Crystal	Symmetry	Theory	Undoped Seebeck coefficient at 900 K [μV/K]
barium strontium telluride Ba<sub>2</sub>SrTe<sub>3</sub>	P-3m1	r2SCAN + SOC	-338